Ru(C2H5)Cp(CO) adsorbed on Ru(0001) by rev-vdW-DF2 (remark: some starts fell apart, so it may be short-lived) => shortest bond from adsorbate Ru to surface Ru 2.63 Å, shortest bond from adsorbate C to surface Ru 2.01 Å, shortest bond from adsorbate H to surface Ru 1.79 Å, shortest bond from adsorbate O to surface Ru 2.25 Å, longest Ru-C bond length within the adsorbate 2.35 Å, C-H bond length within the adsorbate 1.24 Å